* LaCr2Si2 [I4/mmm], uniaxial strain ε = +1.6% along [110]: MACE-MPA-0 (machine-learned potential) strain energy 1.417 meV per atom, σ_uniaxial (tensile > 0) 1.582 GPa
* HfZr2S6 [P-3m1]: r2SCAN V/N 19.5 Å³/atom